{"formula": "diamond cubic Si", "sg": "Fd-3m", "case": "Zn on Si's site next to Zn on Si's site, charge +1, spin 1/2, about C2h symmetry, nucleus: Zn with 3 Si at 2.37 to 2.41 Å and 1 Zn at 2.77 Å, part of the defect, 2.37 Å from the atom with the most spin, mean of 2 alike", "xc": "hybrid DFT (HSE06)", "remark": "probably depends on the cell's size; sensitive to the k-mesh; the isotropic part lacks core polarization", "isotropic ⁶⁷Zn hyperfine coupling a [MHz]": -16.6, "axial ⁶⁷Zn hyperfine coupling b (A∥ = a + 2b) [MHz]": 5.17}
{"formula": "InGaZnO4", "sg": "P2/m", "case": "pair made of Al incorporated on the Zn sublattice and a missing Zn atom, Ga and Zn ordered in rows, charge 0, spin 1/2, about C1 symmetry, nucleus: Zn with 4 O at 1.97 to 2.00 Å, 2.0 Å from the atom with the most spin", "xc": "hybrid DFT (HSE06)", "remark": "this charge is never the stable one; the isotropic part lacks core polarization", "isotropic ⁶⁷Zn hyperfine coupling a [MHz]": -15.3, "axial ⁶⁷Zn hyperfine coupling b (A∥ = a + 2b) [MHz]": -1.06}
{"formula": "sinoite (Si2N2O)", "case": "Zn incorporated on the Si sublattice, charge 0, spin 1, about C1 symmetry, nucleus: Zn with 1 O at 1.82 Å and 3 N at 1.92 to 1.99 Å, part of the defect, 1.95 Å from the atom with the most spin", "xc": "hybrid DFT (HSE06)", "remark": "the isotropic part lacks core polarization", "isotropic ⁶⁷Zn hyperfine coupling a [MHz]": -19.4, "axial ⁶⁷Zn hyperfine coupling b (A∥ = a + 2b) [MHz]": 1.43}
{"formula": "B4 ZnO", "case": "Pt incorporated on the Zn sublattice, charge +1, spin 1/2, about Cs symmetry, nucleus: Zn with 4 O at 1.96 to 2.01 Å, 3.05 Å from the atom with the most spin, mean of 2 alike", "xc": "DD-PBE0 on HSE06 geometries", "remark": "the isotropic part lacks core polarization", "isotropic ⁶⁷Zn hyperfine coupling a [MHz]": -7.27, "axial ⁶⁷Zn hyperfine coupling b (A∥ = a + 2b) [MHz]": -0.70}